At the HSE06 level, rhombohedral Ni<sub>3</sub>C ((0001) in-plane biaxial strain of +2.4%, no out-of-plane cell relaxation) shows a calculated energy band gap of 0.00 eV.